Calculations on O migration by the interstitial mechanism in 3C-SiC (F-43m) (path: the lowest for long-range travel, charge 0) with DFT-HSE06 (remark: depends on the cell's size; not checked against measurements) yield a lowest principal value of the migration dipole tensor, P_saddle − ⟨P_ground⟩ with the ground state averaged over its orientations (positive when it dilates the lattice) of -10.1 eV, a second-largest eigenvalue of the migration dipole tensor P_sad − ⟨P_gs⟩, ground state averaged over its orientations, positive sign for dilation of 3.6 eV and a largest eigenvalue of ΔP_ij = P_ij(saddle) − ⟨P_ij(ground state)⟩ averaged over orientations (positive for lattice expansion) of 8.3 eV.